Calculated properties

HfZrO4 [Pc], vacancy of O next to a vacancy of Zr, an ordered alloy by PBE0 (remark: v_O–v_Zr(-6) may not be converged; v_Zr can rearrange into a lower defect) -> binding energy (positive if they attract) (v_O(-2) + v_Zr(-4) → v_O–v_Zr(-6)) -0.49 eV
CaCoSi [P4/nmm] by r2SCAN+rVV10 -> layer strain when freed -0.9 %, layer spacing in the crystal 7.55 Å, shortest contact between layers 3.89 Å
LiPrO2 (lithium praseodymium oxide) [P21/c], praseodymium-on-lithium antisite, at the chemical potential limit most favorable to the defect by r2SCAN with HSE06 band edges (remark: further charges may be stable) -> formation energy with Fermi level in mid gap 0.04 eV
ordered Mg0.5Zn0.5O [Pmc21], substitutional iron on the magnesium site by r2SCAN with HSE06 band edges -> emission width at 300 K (hole capture at charge 0) 0.61 eV